DFT results

crystal, symmetry, system, theory, remark, result
Mn6RuPtN2, P4/mmm, -, LAK, -, density of states within about 0.2 eV of the Fermi energy 0.703 states/eV per atom; spin polarization around the Fermi energy 23.47 %; maximum site-projected spin moment 3.565 Bohr magnetons
orthorhombic MoTaW2, #47, -, WC, -, density of states within about 0.2 eV of the Fermi energy 0.410 states/eV per atom; average electron speed at the Fermi level 7.569 10⁵ m/s
orthorhombic OSW, #65, +1% uniaxial strain along [100], DFT (PBEsol), -, density of states within about 0.2 eV of the Fermi energy 0.333 states/eV per atom; strain energy 1.694 meV atom⁻¹; longitudinal stress in uniaxial tension (+) or compression (−) 4.119 GPa
trigonal Sb2SrZn2, #164, -, DFT (PBE), -, density of states within about 0.2 eV of the Fermi energy 0.043 states/eV per atom
tetragonal AgCuNi4Sn2, #123, "-3% biaxial strain in the (100) plane, other dimensions held", DFT (PBE), -, density of states within about 0.2 eV of the Fermi energy 0.544 states/eV per atom; strain energy 28.37 meV atom⁻¹; average of the two in-plane principal stresses (tension taken as positive) -11.57 GPa
monoclinic AsMoP, #8, +2.4% uniaxial strain along [100], DFT (PBEsol), -, density of states within about 0.2 eV of the Fermi energy 0.309 states/eV per atom; strain energy 8.776 meV atom⁻¹; longitudinal stress in uniaxial tension (+) or compression (−) 7.397 GPa
NbSi4C5, P3m1, -, DFT (PBE), -, density of states within about 0.2 eV of the Fermi energy 0.243 states/eV per atom
orthorhombic Ag5AuIn2, #21, +0.8% uniaxial strain along [010], DFT (PBE), "doubtful: the k-mesh, or the interpolation on it, may be too coarse", density of states within about 0.2 eV of the Fermi energy 0.293 states/eV per atom